Computed values

* MgLu2HfO6 (space group #146): GGA-PBEsol median photon energy of the optical transitions 9.040 eV
* AlB4N3P2 (space group #160): TM median photon energy of the optical transitions 7.256 eV
* Y5AgSe8 (space group I-4), +3.38% shear strain between [001] and [100]: N12 median photon energy of the optical transitions 3.960 eV, strain-induced change in total energy 2.348 meV/atom, shear stress τ 0.987 GPa
* Cu2AlBS4 (space group #1): DSH median photon energy of the optical transitions 6.961 eV
* ordered Zn0.5Cd0.5S0.5Se0.25Te0.25 (space group #42): r²SCAN median photon energy of the optical transitions 5.631 eV, relative energy E_rel (reference: C2 ordering) 9.578 meV/atom
* antimony trioxide (Sb2O3) (space group #12): OFR2 median photon energy of the optical transitions 4.969 eV
* GeF4 (space group I-43m), at 3 GPa: HSE06+BSE median photon energy of the optical transitions 13.44 eV
* nitrogen (N) (space group #71): HSE06+BSE median photon energy of the optical transitions 11.64 eV
* Ti4Co3IrAs4 (space group #215): TASK median photon energy of the optical transitions 3.731 eV
* MgCd2Zn2O5 (space group C222): HSE median photon energy of the optical transitions 8.752 eV
* SiO2 (space group P6322), -2.4% uniaxial strain along [11-20], other dimensions held: HSE06+BSE median photon energy of the optical transitions 11.32 eV
* HgN4H8Cl2 (space group C2/m), on the lattice of ZnN4H8Cl2: r²SCAN median photon energy of the optical transitions 10.05 eV
* CaMgGe (space group #189), +0.8% uniaxial strain along [0001]: r²SCAN median photon energy of the optical transitions 2.324 eV, strain-induced change in total energy 0.388 meV/atom, uniaxial stress (tension positive) 0.784 GPa
* Hf2TeSeH2Br2 (space group #6): G0W0+BSE median photon energy of the optical transitions 5.478 eV
* magnesium boron nitride (Mg3BN3) (space group #123), +2% biaxial strain in the (001) plane, other dimensions held: GGA-PBEsol median photon energy of the optical transitions 5.882 eV, strain-induced change in total energy 7.350 meV/atom, average in-plane normal stress (+ tensile, − compressive) 5.430 GPa
* AgH4WNS4 (space group #82): rev-vdW-DF2 median photon energy of the optical transitions 4.444 eV